Calculated properties

rev-vdW-DF2 predicts that Cs2K2AgAuSb2 (P-1) has a mixing enthalpy with respect to P21/m CsKAgSb and P21/m CsKAuSb of -0.586 meV per atom.